crystal; space group; case; functional; remark; result
a-HfO2 on a-InGaZn4O7; -; model's 2 O atoms bonded to two Ga and one Zn in the amorphous InGaZn4O7 in a stack; PBEsol on HSE06 geometries; "atoms' shifts narrowly missed their lab check; one small model of the interface"; "mean initial-state O 1s binding-energy shift (relative to the mean line inside the amorphous InGaZn4O7) 0.02 eV; lowest initial-state O 1s binding-energy shift (relative to the mean line inside the amorphous InGaZn4O7) 0.00 eV; highest initial-state O 1s binding-energy shift (relative to the mean line inside the amorphous InGaZn4O7) 0.04 eV"
amorphous In-Ga-Zn-O (In:Ga:Zn = 4:2:3); -; "O atom (of a hydroxyl; neighbours Zn at 2.12 Å (which has 5 O), In at 2.24 Å (6 O), In at 2.31 Å (6 O); H at 0.996 Å; 1.0 Å from the defect) at interstitial H (charge -1; as a hydroxyl; nearest metals In at 2.3 Å, In at 2.5 Å, Zn at 2.5 Å, In at 2.6 Å and In at 2.8 Å)"; HSE06 ΔSCF on r2SCAN geometries; "a learned potential made the glass; metals trap two of the electrons, and in HSE06 such forms are almost never as stable as charge +1; without the cell's charged background, about 0.2 eV higher per unit of positive charge"; core-level O 1s binding-energy shift (relative to its element's mean in the defect-free film) 1.01 eV
an O vacancy with added S near the interface of amorphous Al2O3 on amorphous InGaZnO4; -; 1.2 Å into the amorphous Al2O3 from interface 1; TASK; "one site in one model; a metastable level in HSE06; the glass itself may hold the carrier; the same calculation in HSE06 missed its lab check"; transition level above valence band of amorphous InGaZnO4 (+2/+1) 0.29 eV
clean Ru(0001) surface; -; "reaction [C6H17N2Si]* + Hf(OtBu)4 → OtBu* + [C6H17N2Si]Hf(OtBu)3* (Hf(OtBu)4 = tetrakis(tert-butoxo)hafnium) at a full inhibitor layer of bis(dimethylamino)dimethylsilane (bound by SiMe2(NMe2)2 → SiC6H17N2* + ½ H2; 1.9 per nm²), less one molecule per cell,, lateral cell area 1.57 nm², under 10 Pa of gas"; transition-state theory on optB88-vdW//r2SCAN+rVV10; "not checked against measurements; from a constrained structure, not a true saddle; the final products' energy is unknown; with estimated vibrations"; "log10 of the net rate per site in s⁻¹, ignoring competing reactions (150 °C) -24.8; log10 of the net rate per site in s⁻¹, ignoring competing reactions (250 °C) -19.3; log10 of the net rate per site in s⁻¹, ignoring competing reactions (350 °C) -17.0"
monoclinic hafnium(IV) oxide; -; N(i)–Si(Hf) pair, charge -1, at a 4-fold site of O, C1 symmetry, local vibrational mode: the 2nd highest of 4; PBEsol at r2SCAN's lattice; its lab check passed, but had no case like this; harmonic wavenumber 873 cm-1
gas-phase dissociation SnMe2 → SnMe + CH3; -; -; CCSD(T)//ωB97X-D3(BJ); not checked against measurements; bond dissociation energy at 0 K 2.36 eV
gas-phase dissociative electron attachment e⁻ + NEtMe → CH3CH2NCH2 + H⁻; -; parent molecule: ethylmethylaminyl radical; PBE0-D3(BJ)//ωB97X-D3(BJ); not checked against measurements; thermochemical threshold energy at 0 K 1.00 eV
an isolated pair of neutral Se and W atoms; -; lowest electronic state found, relative to the separate atoms; scalar-relativistic PBE0; "not checked against measurements; lacks spin-orbit coupling, which matters here"; "interaction energy (1.6 Å apart) 9.485 eV; interaction energy (1.8 Å apart) 0.406 eV; interaction energy (2 Å apart) -2.885 eV; interaction energy (2.2 Å apart) -3.803 eV"
AlN (wurtzite), In content 8.33% of cation sites; -; (0001)-oriented film at +2% biaxial strain, single Al44In4N48 special quasirandom structure; LDA; the same calculation in r2SCAN+rVV10 missed its lab check; electromechanical coupling kt² 12.0 %
hydrogen ion (proton) bound to O at the 180° ferroelectric domain wall on (010) in polar orthorhombic (Pca2₁) ZrO2; -; tetragonal mode in antiphase across the wall, in-register polar layers (Pbca-like), +1 charge state, defect position (0.25, 0.75, 0.25) in nonpolar parent cell units, O site of coordination number 3, one defect every 54 Å² of wall, wall motion via oxygen crossing the cation layer; r2SCAN on r2SCAN+rVV10 geometries; "not checked against measurements; uncorrected for its images' field, which can attract the wall"; "barrier for the wall to step through the defect (easier direction) 0.681 eV; barrier for the wall to step through the defect (harder direction) 0.732 eV; highest overall climb for the wall to pass the defect (easier direction) 0.764 eV; highest overall climb for the wall to pass the defect (harder direction) 0.785 eV"
reaction Nb(N(CH3)2)* → Nb(CH3NCH2)* + H* on Si-terminated NbSi2(10-12); -; -; rev-vdW-DF2; the barrier may be too low, as DFT didn't follow the whole path; "C-H distance in the transition state (breaking bond) 1.77 Å; magnitude of the transition state's imaginary frequency (rigid slab) 693 cm-1; net Bader charge on the adsorbate in the transition state 0.52 e; zero-point correction to the forward barrier -0.17 eV"
gas-phase reaction e + CI → C⁺ + I + 2e; -; -; CCSD(T)//ωB97X-D3(BJ); not checked against measurements; thermochemical threshold energy at 0 K 13.84 eV
MoCl adsorbed on Mo(110) precovered with 10.7 O per nm²; -; 1.12 nm² cell; optB88-vdW//rev-vdW-DF2; "the same calculation in rev-vdW-DF2 missed its lab check on clean surfaces; the layer rearranges into a higher form than its reference, and a lower one may exist; the layer has a lower arrangement that the search missed"; "formation energy (against Mo(s), HCl(g) and H2(g)) -0.14 eV; change in adsorption energy from the clean surface (positive if weaker) 0.72 eV"
Si(001)-2x1 with a chemisorbed H layer; -; band of the twist of BH2 bonded to two Ge (one mode per cell) at the reacting site after the step BH3(g) + H* → BH2* + H2(g) (at a surface Ge atom next to Ge), cell area 2.4 nm²; PBEsol; "not checked against measurements; the product may have lower forms"; infrared intensity (per cell, field normal to the surface) 0.0 km/mol
Ga vacancy near the interface of Al2O3 on GaN(0001); -; d = 1.6 Å from interface 2 into GaN, (000-1) N-face of GaN abutting Al2O3, NN: 4 N; r2SCAN; "one site in one model; shallow levels aren't counted; the defect moves or rebonds away from this site"; "stable charge with the Fermi level at the VBM of GaN 3 e; stable charge with the Fermi level at the CBM of GaN -3 e"
4H-SiC; P63mc; B on C's site next to interstitial H, 4H polytype, charge 0, Cs symmetry, atom: the defect's B, with 1 H and 4 Si as neighbours; r2SCAN; -; "on-site force constant (stiffest axis, with all other atoms held) 38.8 eV/Å²; on-site force constant (middle axis, with all other atoms held) 26.1 eV/Å²; on-site force constant (softest axis, with all other atoms held) 15.4 eV/Å²"
amorphous SiO2 with 4.1 OH per nm²; -; "MoO2Cl2 adsorbed on a full inhibitor layer of (dimethylamino)trimethylsilane (bound by SiMe3(NMe2) + H* → SiC3H9* + C2H7N; 2.8 per nm²), less one molecule per cell,, 1.45 nm² cell"; rev-vdW-DF2//r2SCAN+rVV10; "not checked against measurements; one patch of a glass that a learned potential made; the slab has a lower form"; molecular adsorption energy (negative if bound) -0.35 eV
single argon atom on an unsupported h-BN monolayer missing one nitrogen atom; -; at the permeation transition state, relaxed defect with two inequivalent sides, one labeled upper; r2SCAN+rVV10; -; "harmonic wavenumber of the guest with the sheet held still (highest mode) 320 cm-1; harmonic wavenumber of the guest with the sheet held still (2nd highest mode) 300 cm-1; imaginary wavenumber along the path with the sheet held still 159 cm-1"
low-density a-InGaZnO4 model with ρ = 4.75 g·cm⁻³; -; In atom (bonded to 4 O at 2.03 to 2.25 Å), defect-free quenched configuration #3; LAK on r2SCAN geometries; "such values missed their lab check, which had only other elements; a learned potential made the glass"; quadrupole coupling C_Q of ¹¹⁵In 377 MHz
a Ge vacancy near the interface of pseudomorphic Si0.75Ge0.25 on Si(001); -; 3.4 Å into the Si0.75Ge0.25 from interface 1, at a site bonded to 2 Ge + 2 Si; r2SCAN; "one site in one model; shallow levels aren't counted; includes a wider rearrangement of the stack"; "stable charge with the Fermi level at the VBM of Si0.75Ge0.25 0.00 e; stable charge with the Fermi level at the CBM of Si0.75Ge0.25 -2 e"
gaseous CF2ClCF2Cl⁻; -; doublet, much stretched, anion of: 1,2-dichlorotetrafluoroethane; ωB97X-D3(BJ); -; "shortest C-Cl distance 1.849 Å; shortest C-F distance 1.337 Å; C-C distance 1.496 Å"
single Ga-for-Ti substitution 1.3 Å under the Al-terminated (110) face of γ-phase TiAl; -; orientation given in four-atom-cell notation; BEEF-vdW on rescaled rev-vdW-DF2 geometries; the same calculation in rev-vdW-DF2 missed its lab check on pure metals; "substitution energy (Ga taken from gaseous GaH3 minus 3/2 H2, Ti returned to solid Ti) -1.45 eV; segregation energy (from the like site 4.2 Å deep, negative if this site is favored) -0.22 eV"
O vacancy close to the GaN(1-100)/SiO2 interface; -; layer: amorphous SiO2, distance from interface 2: 5.4 Å, bonded atoms: 2 Si; HSE06; "one site in one model; a metastable level; this method missed its lab check; includes rebonding"; "vertical level above valence band of GaN (charge +1 to 0) 2.53 eV; relaxation energy after the vertical transition (charge +1 to 0) 2.27 eV; mass-weighted displacement ΔQ between the charge states (+1/0) 2.9 amu^½ Å"
amorphous SiO2 with one OH group per six Si atoms (Si36O75H6 model); -; reaction Si-OH + NH3 → Si-NH2 + H2O of one molecule with one Si-OH bond, scission of one typical 1.61 Å bond, first shell of attacked Si: 4 O, of departing O: 1 H + 1 Si, O-centered angle involving this bond 125°; rev-vdW-DF2 on r2SCAN+rVV10 geometries; "not checked against measurements; the glass is a bond-switching model"; energy of the molecule beside the bond before it reacts (relative to the free gas and the empty glass) -0.15 eV